DFT results

crystal	space group	case	functional	remark	result
ZrW2AlC2	P63/mmc	-	r2SCAN meta-GGA	-	phonon-limited in-plane resistivity ρ_ab at room temperature 73.04 μΩ cm; phonon-limited resistivity along the c axis at room temperature 135.9 μΩ cm; e-ph coupling constant 0.955; average distance an electron travels between collisions at room temperature 1.836 nm
BaPbSe2	R-3m	-	WC	-	computed energy band gap 1.43 eV
NiAg3In2	P-3m1	-	DFT (PBEsol)	-	ΔH_f -0.01 eV per atom
Tl2Se5	I4/m	-	DFT (PBEsol)	-	Debye temperature from elastic wave velocities 144.8 K
MgY2ScP	P4/mmm	-	SevenNet-0 (machine-learned potential)	-	ΔH_f -0.58 eV per atom
Rh2Ni3	Immm	(100)-plane biaxial strain: -1.5%	r2SCAN meta-GGA	-	volume 11.9 Å³ per atom
In3P2As	P-3m1	-	PET-MAD-S 1.6 (machine-learned potential)	-	volume 21.5 Å³ per atom
Pt3TeS3Se2	P3m1	-	rVV10	-	incompressibility 56 GPa
Ga5P4Sb	Imm2	(100)-plane biaxial strain: +1%	r2SCAN meta-GGA	without LO-TO splitting	highest-frequency Γ mode without LO–TO splitting 372 cm^-1
CaMg3Se4	Cm	-1.2% uniaxial strain along [010]	vdW-DF3-opt1	-	strain energy 0.439 meV atom⁻¹; uniaxial stress (tension positive) -0.417 GPa
MgZnGe2As4	I-4	-	DFT (PBEsol)	-	computed E_g^dir 0.312 eV
InZrAg	P63/mmc	-	DFT-LDA	-	computed energy band gap 0.00 eV
TaV2N	C2/m	-	DFT (PBEsol)	without LO-TO splitting	highest-frequency Γ mode without LO–TO splitting 724 cm^-1
CS14	R-3m	external pressure of 3 GPa	RS-DDH	-	computed energy band gap 3.67 eV
Ta2Au	I4/mcm	-	DFT-LDA	-	average DOS within approximately ±0.2 eV of the Fermi level 0.746 states/eV per atom
CdCo3Ge2	P6/mmm	-	DFT-LDA	-	volume 13.9 Å³ per atom
Nb4AsP3	Pmm2	(001)-plane biaxial strain: -3%	LAK	-	computed energy band gap 0.00 eV
ScAlN2	R-3m	+6.75% shear strain between [1-100] and [11-20]	PBEsol on HSE06 bands with spin–orbit coupling	doubtful	directionally averaged electron mobility at room temperature 452.8 cm²/Vs; directionally averaged hole mobility at room temperature 309.1 cm²/Vs
YNi2Ga2C	P4/mmm	-	DFT (PBEsol)	-	elastic stiffness c33 246.6 GPa; elastic stiffness c44 82.78 GPa; Poisson's ratio (Voigt–Reuss–Hill average) 0.280; polycrystalline longitudinal sound velocity 5.936 km s⁻¹; aggregate shear-wave velocity V_S 3.281 km s⁻¹; Debye temperature from elastic wave velocities 457.9 K
ScCd3AlO6	R3m	external pressure of 8 GPa	HSE06 hybrid DFT	-	lowest ω_opt(Γ) (< 0 if imaginary) 11.27 cm^-1
Ni3In2Sb	P6/mmm	-	DFT (PBEsol)	-	resistivity–mean free path product in the basal plane 12.62 10⁻¹⁶ Ω m²; out-of-plane (c-axis) ρλ product 7.591 10⁻¹⁶ Ω m²; Poisson's ratio (Voigt–Reuss–Hill average) 0.328; polycrystalline longitudinal sound velocity 4.638 km s⁻¹; aggregate shear-wave velocity V_S 2.349 km s⁻¹; Debye temperature from elastic wave velocities 306.3 K
SrSnBr6	Fm-3m	-	SevenNet-0 (machine-learned potential)	-	polycrystalline shear modulus in the Voigt-Reuss-Hill approximation 6.91 GPa; modulus of elasticity (Hill average) 17.99 GPa; elastic stiffness c11 39.99 GPa; elastic stiffness c12 2.74 GPa; elastic stiffness c44 3.02 GPa; Poisson's ratio (Voigt–Reuss–Hill average) 0.302
Ba2SeF2	I4/mmm	-	HSE06 hybrid DFT	-	volume 24.4 Å³ per atom
BaSb2O4	R-3m	-	optB88-vdW	without LO-TO splitting	highest-frequency Γ mode without LO–TO splitting 693 cm^-1